(10-10) hexagonal TaWGe surface [P-62m, No. 189], 18.3 Å film by r²SCAN → DOS within ~0.2 eV of EF 0.436 states/eV per atom
GaSnTe [R-3m], sheet, 1 layer by r2SCAN+rVV10 → E_vac − EF 4.38 eV
(110) cubic KHgTlTe surface [F-43m, No. 216], 11.3 Å film by r²SCAN (remark: doubtful: the cells may differ in a second way, such as a distortion that only some of them made, so their differences needn't come from the stated change) → E_vac − E_VBM 3.97 eV
Cs2Cd2SnTe4 [C2/m], (010) surface, 4.6 Å film by HSE06 → E_vac − E_VBM 4.59 eV
cubic niobium stannide by r²SCAN → unit-cell parameter a 5.303 Å, mass per unit volume 8.852 g/cc, mean nearest-neighbour (NN) spacing 2.730 Å, average nearest-neighbor distance around Sn (CN = 12) 2.964 Å; vs measured: a = 5.29 Å (A15, annealed at 1200 C), density 8.95 g/cm³ (Cr3Si type)
(110) cubic UNi2In surface [Fm-3m, No. 225], 4.5 Å film by PBEsol → DOS within ~0.2 eV of EF 2.481 states/eV per atom, near-EF spin polarization 71.74 %, maximum local spin moment 1.793 μ_B
(100) tetragonal PuRu2Si2 surface [I4/mmm, No. 139], 4.1 Å film by LDA → DOS within ~0.2 eV of EF 2.355 states/eV per atom, near-EF spin polarization 66.60 %
tetragonal RhNiCu2 [I-4m2, No. 119] by EV93 → DOS within ~0.4 eV of EF 1.042 states/eV per atom, near-EF spin polarization -36.40 %, maximum local spin moment 0.626 μ_B
Zr3Ta4C7 [C2/m], Hf substituting for Zr (site 1 of 2), 1 in 9 by r2SCAN+SOC (remark: doubtful: it includes the strain energy of another functional's geometry) → substitution energy E_sub -0.11 eV
tetragonal silicon(IV) sulfide [P42/nmc, No. 137] by r2SCAN+D3(BJ) → incompressibility 38 GPa
orthorhombic InGaAlSb3 [Amm2, No. 38], Zn atom occupying an Al lattice site (ZnAl), 1 in 4 by HSE12 → DOS within ~0.4 eV of EF 0.256 states/eV per atom
(10-10) trigonal diindium selenide surface [P-3m1, No. 164], 10.5 Å film by rMS-RPBEl → DOS within ~0.2 eV of EF 0.206 states/eV per atom
monoclinic PtI2Br [C2/c, No. 15] by r²SCAN (remark: doubtful) → directional harmonic mean hole mass ⟨1/mh*⟩⁻¹ 1.836 m0
orthorhombic Ca2HfO4 [Pbam, No. 55] by MACE-MPA-0 (machine-learned potential) → incompressibility 129 GPa
orthorhombic TiNb5Ni6 [Immm, No. 71] by r²SCAN → mass per unit volume 8.519 g/cc, mean nearest-neighbour (NN) spacing 2.510 Å, unit-cell parameter a 4.261 Å, cell length b 6.559 Å, cell length c 12.06 Å, average nearest-neighbor distance around Ni (CN = 13) 2.754 Å
monoclinic Ta3Mo3C5N [P2, No. 3] by PBEsol → incompressibility 345 GPa
(110) tetragonal Ti4CuZn surface [P4/mmm, No. 123], 10.3 Å film by HSE06 (remark: doubtful: it includes the strain energy of another functional's geometry) → specific surface energy 2.21 J m⁻²
orthorhombic MnV4PtC2 [Immm, No. 71] by PBEsol → incompressibility 283 GPa
(101) tetragonal Ba3Sr4 surface [I4/mmm, No. 139], 14.2 Å film by PET-MAD-S 1.6 (machine-learned potential) → specific surface energy 0.38 J m⁻²
RuRh4 [I4/m], (001) surface, 7.5 Å film by PBEsol → specific surface energy 3.03 J m⁻²
Sr2H3B5O11 [C2], neutral B vacancy (site 3 of 3), 42-atom cell, from the pure elements by HSE06 → ΔEf 9.18 eV
rhombohedral Ge6SnSe8 [R-3, No. 148], 2D form, 1 layer by r²SCAN → directional harmonic mean hole mass ⟨1/mh*⟩⁻¹ 0.536 m0
tetragonal Sr2Pt3PdSi4 [P-4m2, No. 115], neutral vacancy on the Si sublattice (VSi) (site 1 of 3), 30-atom cell by PBEsol → DOS within ~0.4 eV of EF 0.524 states/eV per atom
(100) tetragonal Ag2HgSiSe4 surface [I-42m, No. 121], 14.6 Å film by PBEsol → E_vac − E_CBM 5.23 eV